compound & space group & method & heat of formation [eV/atom] \\
\hline
GaAl6BN8 & F-43m & PBEsol & -1.23 \\